Calculated properties

| Compound | Space group | System | Theory | Remark | Result |
|---|---|---|---|---|---|
| YLuGe₂O₇ | C2 | - | LDA | doubtful: it includes the strain energy of another functional's geometry | energy of mixing from Lu2Ge2O7 and Y2Ge2O7 in the C2/m structure -3.329 meV/atom |
| Pb2Sn2Se3Te | Amm2 | - | HSE06 | - | calculated band gap 0.52 eV |
| YbPt₃ | Pm-3m | - | r2SCAN | doubtful | formation energy -0.84 eV/atom |
| CaLaPt₂Ni₆B₂ | P6/mmm | neutral B-on-Pt antisite defect, 36 atoms per supercell | SG4 | - | density of states within about 0.4 eV of the Fermi level 0.452 states/eV per atom |
| MgBe₂Te₃ | Cc | - | HISS | - | electron effective mass 0.35 m_e |
| MoCo2Pt | I-4m2 | - | MACE-MPA-0 (machine-learned potential) | - | volume 13.1 Å³/atom |
| Sr2Pd2Al | Fdd2 | (100) surface, 5.1 Å film | PBEsol | - | density of states within about 0.2 eV of the Fermi level 0.607 states/eV per atom |
| Y4CuIn | P21/m | (010) surface, 10.4 Å film | r2SCAN | - | mean distance to the nearest neighbour 2.923 Å; distance between the film's outermost nuclei 10.16 Å; shortest distance between two atoms 2.743 Å |